reaction ZrI2* + H* → ZrI* + HI* on Si-terminated ZrSi2(021) (axes c < a < b)
functional: rev-vdW-DF2
remark: this method missed its lab check; probably too high; only an estimate, as no saddle converged
E<sub>act</sub> vs. separately adsorbed reactants: 2.42 eV

tantalum disilicide (space group P6<sub>2</sub>22, hexagonal), silver diffusion by exchange with a vacancy, substituting for Ta, as a complex with a vacant Ta site
functional: PBEsol on r2SCAN geometries
remark: not checked against measurements; an upper bound; a lower path may be missing; activation energies built on it missed their lab check
migration energy for three-dimensional diffusion: 5.55 eV
energy of the highest solute–vacancy exchange transition state above the lowest-energy solute–vacancy pair: 3.99 eV

otherwise H-covered Ge(001) with a (2×1) reconstruction, reaction SiH3Cl(g) → SiH2Cl* + H* (dissociative adsorption) at the two atoms of one dimer (bare Ge and bare Ge), 2.56 nm² slab cell
functional: HSE06-D3(BJ)//r2SCAN+rVV10 with a ωB97M-V cluster correction
remark: r2SCAN+rVV10 missed its lab check on barriers
E<sub>a</sub> from the adsorbed state: 0.68 eV
TS energy vs. separated reactants: 0.16 eV
barrier for the reverse reaction: 2.00 eV
maximum uphill energy along the reaction pathway, from any state to any later one: 0.68 eV

a-InGaZnO (In:Ga:Zn = 1:1:4), O atom (bonded to 1 Ga and 3 Zn; 3.11 Å from the defect) at an O vacancy holding one H (charge +1; as H on metal; the missing O was bonded to 1 In, 1 Ga and 1 Zn; nearest metals In at 1.8 Å, Zn at 2.5 Å, Ga at 2.6 Å, In at 3.2 Å and Zn at 3.4 Å)
functional: DFT-r2SCAN
remark: not checked against measurements; a learned potential made the glass; without the cell's charged background, about 0.2 eV higher per unit of positive charge; with the core hole its sign may differ
initial-state chemical shift of the O 1s binding energy from its mean in the defect-free film: 0.76 eV
ΔE<sub>B</sub>(O 1s, initial state) with respect to the same site in the defect-free cell: 0.12 eV

Mg on Mo's site in free-standing monolayer 2H-MoS2
functional: rev-vdW-DF2
remark: not checked against measurements
formation enthalpy of the neutral defect with respect to hcp Mg and bcc Mo: 3.64 eV

BaSi2 (space group P6/mmm), r2SCAN structure
functional: LAK
remark: the lattice has imaginary phonons at 295 K in one or more functionals
ρ₀λ product along a (constant mean free path approximation): 9.83 ×10⁻¹⁶ Ω m²
product of bulk resistivity and electron mean free path for current along c, with constant mean free path: 37.6 ×10⁻¹⁶ Ω m²
ρλ product (constant mean free path, from the direction-averaged conductivity): 13.0 ×10⁻¹⁶ Ω m²

α-cristobalite SiO<sub>2</sub>(101) surface with 4.9 single silanol groups per nm², C atom (in C12H29HfN3; bonded to 2 H, N and C; one of 5 alike) of the adsorbed product of the step O-Hf(NEt2)3* + H → O-Hf(NEt2)2(NEtCHMe)* + H2 (earlier: Hf(NEt2)4 binds at O-H and loses NEt2 as HNEt2), θ = 0.61 nm⁻²
functional: r2SCAN ΔSCF on r2SCAN+rVV10 geometries
remark: not checked against measurements; the product may have lower forms
core-level C 1s binding-energy shift (relative to C bonded to 2 H, N and C in gaseous Hf(NEt2)4): 0.12 eV
initial-state part of the C 1s shift (relative to C bonded to 2 H, N and C in gaseous Hf(NEt2)4): 0.55 eV
final-state (screening) part of the C 1s shift (relative to C bonded to 2 H, N and C in gaseous Hf(NEt2)4): -0.43 eV

H loss from adsorbed cyclopentadienyl to give cyclo[CCHCHCHCH]* and H* on Al-terminated RuAl(100)
functional: harmonic transition-state theory on optB88-vdW//rev-vdW-DF2
remark: the same calculation in rev-vdW-DF2 missed its lab check on barriers
log10 of the forward rate coefficient in s⁻¹ at 200 °C: -4.0
log10 of the forward rate coefficient in s⁻¹ at 300 °C: -1.2
log10 of the forward rate coefficient in s⁻¹ at 400 °C: 0.8
log₁₀(k_−1/s⁻¹), reverse step, per site with θ = 1 for each reacting adsorbate, T = 300 °C: 1.2